Computed values

GGA-PBE predicts that a (0001) slab of C40 TaSi$_2$ (space group P6$_2$22, no. 180) (8.8 Å thick film) has an electron work function of 4.20 eV. Experiment gives TaSi2 (P6222) a work function of 4.71 eV (298 K).
r²SCAN predicts that a (001) slab of RhCo (space group C2/m, no. 12) (11.8 Å thick film) (remark: doubtful: it includes the strain energy of another functional's geometry) has an E$_{surf}$ of 2.32 J/m2.
r²SCAN gives a substitutional I impurity at the S site (IS) (next to 3 Mo) in W$_3$MoS$_2$Se$_6$ (space group P3m1, no. 156) (1 of 6 replaced) (remark: doubtful: the moment doesn't fit the electron count, so bands are partly filled on this k-mesh) a net spin magnetic moment per cell of 0.564 Bohr magnetons and a maximum local spin moment of 0.130 Bohr magnetons.
PBE0@PBE gives an ultrathin sheet of InI (space group Cmcm, no. 63) (1-layer-thick film) a valence band maximum below the vacuum level of 5.62 eV.
GFN1-xTB (tight binding) gives ZrSe$_2$ (space group P-3m1, no. 164) (at a (0001) biaxial strain of +1%) a computed HOMO-LUMO energy gap ΔE$_{HL}$ of 0.084 eV.
GGA-PBE predicts that Sc$_5$InN$_6$ (space group C2/m, no. 12) has a ΔE$_f$ of -1.52 eV atom⁻¹.
PBE0@PBE predicts that the (001) surface of NaLuO2 (space group I41/amd) (5.0 Å film) has a computed energy band gap of 5.09 eV.
PBE+D3(BJ) gives the neutral H interstitial (H$_{\mathrm{i}}$) in In$_2$GaAl$_3$N$_6$ (space group P3m1, no. 156) (supercell size: 36 atoms, reference: pure elements) (remark: doubtful: it includes the strain energy of another functional's geometry) a formation energy E$_f$ of 1.36 eV.